1. Li3MoF6 (P-3c1): harmonic phonons (r2SCAN+U, with PBEsol+U's Born charges) softest zone-centre optic mode frequency (r²SCAN+U, negative when imaginary) 73 cm⁻¹, r2SCAN+U maximum zone-center phonon frequency without the nonanalytic correction 594 cm⁻¹, wavenumber of the softest cell-doubling mode from r²SCAN+U (negative when imaginary) 43 cm⁻¹, wavenumber of the largest imaginary mode at the r²SCAN+U level (written as negative, 0 if absent) 0 cm⁻¹, upper limit of the r²SCAN+U phonon spectrum 619 cm⁻¹, mean phonon wavenumber at the r²SCAN+U level 308 cm⁻¹
2. LiVO2 (lithium vanadium oxide) (I41/amd, no. 141): harmonic phonons (r2SCAN+U, with PBEsol+U's Born charges) softest zone-centre optic mode frequency (r²SCAN+U, negative when imaginary) 187 cm⁻¹, r2SCAN+U maximum zone-center phonon frequency without the nonanalytic correction 592 cm⁻¹, wavenumber of the softest cell-doubling mode from r²SCAN+U (negative when imaginary) 116 cm⁻¹, wavenumber of the largest imaginary mode at the r²SCAN+U level (written as negative, 0 if absent) 0 cm⁻¹, upper limit of the r²SCAN+U phonon spectrum 661 cm⁻¹, mean phonon wavenumber at the r²SCAN+U level 381 cm⁻¹
3. Ca2NiFeO6 (calcium nickel iron oxide) (R-3, no. 148): r2SCAN+U, harmonic softest zone-centre optic mode frequency (r²SCAN+U, negative when imaginary) 63 cm⁻¹, r2SCAN+U maximum zone-center phonon frequency without the nonanalytic correction 587 cm⁻¹, wavenumber of the softest cell-doubling mode from r²SCAN+U (negative when imaginary) 77 cm⁻¹, wavenumber of the largest imaginary mode at the r²SCAN+U level (written as negative, 0 if absent) 0 cm⁻¹, upper limit of the r²SCAN+U phonon spectrum 587 cm⁻¹, mean phonon wavenumber at the r²SCAN+U level 309 cm⁻¹
4. Li9Cr2F15 (P-3): harmonic phonons (r2SCAN+U, with PBEsol+U's Born charges) softest zone-centre optic mode frequency (r²SCAN+U, negative when imaginary) 93 cm⁻¹, r2SCAN+U maximum zone-center phonon frequency without the nonanalytic correction 652 cm⁻¹, wavenumber of the softest cell-doubling mode from r²SCAN+U (negative when imaginary) 52 cm⁻¹, wavenumber of the largest imaginary mode at the r²SCAN+U level (written as negative, 0 if absent) 0 cm⁻¹, upper limit of the r²SCAN+U phonon spectrum 659 cm⁻¹, mean phonon wavenumber at the r²SCAN+U level 329 cm⁻¹
5. ilmenite-type NiMnO3: harmonic phonons (r2SCAN+U, with PBE+U's Born charges) softest zone-centre optic mode frequency (r²SCAN+U, negative when imaginary) 196 cm⁻¹, r2SCAN+U maximum zone-center phonon frequency without the nonanalytic correction 677 cm⁻¹, wavenumber of the softest cell-doubling mode from r²SCAN+U (negative when imaginary) 131 cm⁻¹, wavenumber of the largest imaginary mode at the r²SCAN+U level (written as negative, 0 if absent) 0 cm⁻¹, upper limit of the r²SCAN+U phonon spectrum 711 cm⁻¹, mean phonon wavenumber at the r²SCAN+U level 412 cm⁻¹
6. BeNiF6 (beryllium nickel fluoride) (R-3, no. 148): r2SCAN+U, harmonic softest zone-centre optic mode frequency (r²SCAN+U, negative when imaginary) 169 cm⁻¹, r2SCAN+U maximum zone-center phonon frequency without the nonanalytic correction 643 cm⁻¹, wavenumber of the softest cell-doubling mode from r²SCAN+U (negative when imaginary) 124 cm⁻¹, wavenumber of the largest imaginary mode at the r²SCAN+U level (written as negative, 0 if absent) 0 cm⁻¹, upper limit of the r²SCAN+U phonon spectrum 713 cm⁻¹, mean phonon wavenumber at the r²SCAN+U level 361 cm⁻¹
7. Li3CoF5 (lithium cobalt fluoride) (P21, no. 4): harmonic phonons (r2SCAN+U, with PBEsol+U's Born charges) softest zone-centre optic mode frequency (r²SCAN+U, negative when imaginary) 61 cm⁻¹, r2SCAN+U maximum zone-center phonon frequency without the nonanalytic correction 564 cm⁻¹, wavenumber of the softest cell-doubling mode from r²SCAN+U (negative when imaginary) 37 cm⁻¹, wavenumber of the largest imaginary mode at the r²SCAN+U level (written as negative, 0 if absent) 0 cm⁻¹, upper limit of the r²SCAN+U phonon spectrum 621 cm⁻¹, mean phonon wavenumber at the r²SCAN+U level 301 cm⁻¹
8. Li2CrO3 (lithium chromium oxide) (Immm, no. 71): r2SCAN+U, harmonic softest zone-centre optic mode frequency (r²SCAN+U, negative when imaginary) 234 cm⁻¹, r2SCAN+U maximum zone-center phonon frequency without the nonanalytic correction 628 cm⁻¹, wavenumber of the softest cell-doubling mode from r²SCAN+U (negative when imaginary) 100 cm⁻¹, wavenumber of the largest imaginary mode at the r²SCAN+U level (written as negative, 0 if absent) 0 cm⁻¹, upper limit of the r²SCAN+U phonon spectrum 684 cm⁻¹, mean phonon wavenumber at the r²SCAN+U level 396 cm⁻¹
9. NiF3 (R-3): harmonic phonons (r2SCAN+U, with PBEsol+U's Born charges) softest zone-centre optic mode frequency (r²SCAN+U, negative when imaginary) 168 cm⁻¹, r2SCAN+U maximum zone-center phonon frequency without the nonanalytic correction 621 cm⁻¹, wavenumber of the softest cell-doubling mode from r²SCAN+U (negative when imaginary) 100 cm⁻¹, wavenumber of the largest imaginary mode at the r²SCAN+U level (written as negative, 0 if absent) 0 cm⁻¹, upper limit of the r²SCAN+U phonon spectrum 671 cm⁻¹, mean phonon wavenumber at the r²SCAN+U level 336 cm⁻¹
10. ZnFe6O7 (R-3): harmonic phonons (r2SCAN+U, with PBEsol+U's Born charges) softest zone-centre optic mode frequency (r²SCAN+U, negative when imaginary) 147 cm⁻¹, r2SCAN+U maximum zone-center phonon frequency without the nonanalytic correction 480 cm⁻¹, wavenumber of the softest cell-doubling mode from r²SCAN+U (negative when imaginary) 99 cm⁻¹, wavenumber of the largest imaginary mode at the r²SCAN+U level (written as negative, 0 if absent) 0 cm⁻¹, upper limit of the r²SCAN+U phonon spectrum 549 cm⁻¹, mean phonon wavenumber at the r²SCAN+U level 286 cm⁻¹
11. LaCrF6 (lanthanum chromium fluoride) (R-3, no. 148): harmonic phonons (r2SCAN+U, with PBEsol+U's Born charges) softest zone-centre optic mode frequency (r²SCAN+U, negative when imaginary) 104 cm⁻¹, r2SCAN+U maximum zone-center phonon frequency without the nonanalytic correction 580 cm⁻¹, wavenumber of the softest cell-doubling mode from r²SCAN+U (negative when imaginary) 73 cm⁻¹, wavenumber of the largest imaginary mode at the r²SCAN+U level (written as negative, 0 if absent) 0 cm⁻¹, upper limit of the r²SCAN+U phonon spectrum 634 cm⁻¹, mean phonon wavenumber at the r²SCAN+U level 292 cm⁻¹
12. Li3MoO4 (lithium molybdenum oxide) (Pc, no. 7): harmonic phonons (r2SCAN+U, with PBEsol+U's Born charges) softest zone-centre optic mode frequency (r²SCAN+U, negative when imaginary) 106 cm⁻¹, r2SCAN+U maximum zone-center phonon frequency without the nonanalytic correction 844 cm⁻¹, wavenumber of the softest cell-doubling mode from r²SCAN+U (negative when imaginary) 73 cm⁻¹, wavenumber of the largest imaginary mode at the r²SCAN+U level (written as negative, 0 if absent) 0 cm⁻¹, upper limit of the r²SCAN+U phonon spectrum 874 cm⁻¹, mean phonon wavenumber at the r²SCAN+U level 375 cm⁻¹